With DFT-LDA, we obtain for Mo1 Nb4 Ta1 (Cmmm) (-2% uniaxial strain along [100]) an electronic DOS in a window of about ±0.2 eV centered on the Fermi energy of 1.198 states/eV per atom.